Simulation summary

crystal; symmetry; functional; result
Re7CN2; #38; DFT (r2SCAN); "surface energy of the lowest termination of the easiest face at the C-rich limit 1.22 J/m²; work function of the lowest termination of the easiest face at the C-rich limit 6.19 eV"
(11-20)-oriented Li6Zn4Si3O13 surface; #173; DFT (r2SCAN); surface energy 0.9 J/m²